Simulation summary

According to PET-OMat-S (machine-learned potential), Ta2NbSi6 (space group No. 21) (-0.8% biaxial strain in the (100) plane) has a strain energy per atom of 2.571 meV atom⁻¹ and a mean in-plane normal stress in the tension-positive convention of -3.553 GPa.